Computed values

A free-standing 2D crystal of chromium dibromide (C2/m, monoclinic) (2L) was studied in r2SCAN+rVV10 (remark: not the ground state), where its net magnetic moment μ equals 1.33 μB per atom.

A neutral vacant Mo site ($\mathrm{Va_{Mo}}$) in ScTaMo$_4$ (F-43m, cubic) (24-atom simulation cell) was studied in PBE, where its density of states within about 0.4 eV of the Fermi energy equals 0.790 states/eV per atom.

A film, in (10-10) orientation, of NbMo$_2$ (~12 Å slab cut parallel to {211} of the cubic parent structure, with Re occupying the outermost Mo sites) was studied in r2SCAN (remark: doubtful), where its density of states within about 0.2 eV of the Fermi energy equals 0.721 states/eV per atom.

Li$_2$Mg (I4/mmm, tetragonal) was studied in LDA, where its calculated E$_g$ equals 0.00 eV.

A neutral Al-on-Sb antisite ($\mathrm{Al_{Sb}}$) in aluminum antimonide (P3m1, trigonal) (Al-rich chemical potentials, 36 atoms per supercell, biaxial ε$_∥$ = +1% in (0001)) was studied in AM05 (remark: doubtful: it includes the strain energy of another functional's geometry), where its energy of formation equals 2.44 eV.

Zn$_3$CdO$_4$ (P-43m, cubic) was studied in PBE, where its Voigt–Reuss–Hill shear modulus equals 31.99 GPa, its polycrystalline Young's modulus (Hill) equals 88.10 GPa, its ω$_{max}$(Γ) of the simulation cell equals 493.2 1/cm, its mixing enthalpy with respect to F-43m CdO and F-43m ZnO equals 22.46 meV atom⁻¹, its Hill-averaged Poisson ratio equals 0.377 and its longitudinal sound velocity v$_l$ (polycrystalline) equals 5.293 km/s.

Within PBE+D3(BJ), beta-Si3N4 (P63/m) is found to have a calculated E$_g$ of 4.32 eV. In experiments on Si3N4 (amorphous), the band gap is 5.0 eV (298 K).

Within SevenNet-l3i5 (machine-learned potential), the (11-20) facet of η-Hf$_3$N$_2$ (R-3m, rhombohedral) (6.4 Å slab) is found to have a specific surface energy of 1.62 J/m².